First-principles data

Calculations on a sheet of HfSeTe (+0.75% biaxial strain in its plane) with RPBE yield an ionization potential of 4.80 eV.
With PBE+D3(BJ), we obtain for B2NP [Cm] (-2.4% uniaxial deformation along [001]) a unit cell dimension a of 5.739 Å, a length of lattice vector b of 2.749 Å, a lattice constant c of 4.836 Å, a density ρ of 2.932 g cm⁻³, a nearest-neighbor distance averaged over all atoms of 1.605 Å and a minimum first-shell distance around N of 1.507 Å.
Calculations on RuCoPtNi [Pmmm] with SevenNet-l3i5 (machine-learned potential) yield a frequency of the lowest Γ-point optical mode (negative values denote imaginary frequencies) of 48.11 cm-1.
Calculations on ordered Sn0.25Si0.75C [Cm] with PET-OMAD-S (machine-learned potential) yield a frequency of the lowest Γ-point optical mode (negative values denote imaginary frequencies) of 106.1 cm-1.